Computed values

Task: estimate the r2SCAN+rVV10 result for a free-standing (101) film of 6 cation layers cut from rutile (P42/mnm) TiO2 (2×1 cell, with 7 H2O taken up on each face per 50 Å² cell) (remark: not checked against measurements).
Answer: tensile (+) or compressive (−) surface stress along the cell's 9.17 Å axis -0.49 N/m, diagonal component of the surface stress tensor perpendicular to the 9.17 Å lattice vector (tension taken as positive) -0.62 N/m and magnitude of the surface shear stress along the 9.17 Å cell edge 0.22 N/m